With rVV10, we obtain for CSe2 in Pbcn a volume of 28.6 Å3/atom.
Calculations on wurtzite manganese telluride (under biaxial strain of -2% in the (10-10) plane) with LAK (remark: not the ground state) yield a highest spin magnetic moment among all atomic sites of 4.442 Bohr magnetons. Experiment gives unstrained MnTe (NiAs type, P63/mmc) an ordered moment of 5 μB (for Mn).
With DFT-HSE06, we obtain for Pb4SSe2Te in F222 a calculated bandgap energy of 0.60 eV.
Calculations on Ti2Ru in P-3m1 with DFT-r2SCAN yield a volume of 15.2 Å3/atom.